DFT results

| Compound | Case | Functional | Remark | Result |
|---|---|---|---|---|
| gas-phase dissociation Mo(tBu)Cl5 → Mo(tBu)Cl4 + Cl | - | ωB97M-V//ωB97X-D3(BJ) | not checked against measurements; the neutral has a lower form | energy required to break the bond at T = 0 K 1.18 eV |
| SiO2 on Si(001) (model 3) | added F atom (bonded to 1 Si at 1.60 Å; 2.0 Å into the amorphous SiO2 from the interface) at a regular Si-Si bond with added F (charge -1; 0.4 Å into the Si from the interface) in a stack | HSE06 hybrid DFT | one small model of the interface; the passivant doesn't stay bonded at the defect; the named bond stays whole, and another breaks | ground-state F partial charge from intrinsic atomic orbitals -0.54 e |
| clean W(110) surface | H2 adsorbed on a full inhibitor layer of hexafluoroacetylacetone (enol) (bound by Hhfac → C5HO2F6* + ½ H2; 2.0 per nm²), 1.48 nm² cell | RPBE//r2SCAN+rVV10 | r2SCAN+rVV10 missed its lab check on layers' densities and losses; the adsorbed molecule has a nearly broken bond | E_ads of the molecule (negative = bound) -0.22 eV |
| TiN(111) with θ(O) = 1 at the next N sites and θ(H) = 1/3 on top of the O | butanal adsorbed, 0.93 nm² cell | rev-vdW-DF2//r2SCAN+rVV10 | not checked against measurements | E_ads of the molecule (negative = bound) -0.70 eV |
| monoclinic HfO₂ (P21/c) | clamped to the polar phase's (001) plane at +3% biaxial strain, in its own lowest orientation | r2SCAN+rVV10 | - | angle between the a and c axes of the monoclinic cell (β) 99.6 deg; volume per cation 34.84 Å^3; average biaxial film stress σ_f (compressive negative) 4.1 GPa |
| O/Cu(100) with 3.9 O atoms nm⁻² adsorbed on the originally clean surface | 1.01 nm² cell | r2SCAN+rVV10 | this method missed its lab check on level shifts | Φ 5.10 eV; work function shift with respect to the unmodified surface 0.51 eV |
| atomic Al adsorbed on Al-terminated θ-CuAl2(001) precovered with 2.7 dmap per nm² | 1.83 nm² cell, dmap: 1-dimethylamino-2-propoxide | rev-vdW-DF2 | this method missed its lab check on clean surfaces; the surface itself rearranges; the search may have missed a lower arrangement of the layer; the clean surface's cell may differ in width | ΔΔE_ads vs. clean surface (positive = weaker binding) 0.24 eV |
| low-density amorphous structure of InGaZnO₄ at 4.75 grams per cubic centimetre | In atom (bonded to 4 O at 2.01 to 2.07 Å), defect-free, quenched sample 2 | LAK on r2SCAN geometries | such values missed their lab check, which had only other elements; a learned potential made the glass | quadrupole coupling constant C_Q of ¹¹⁵In 253 MHz |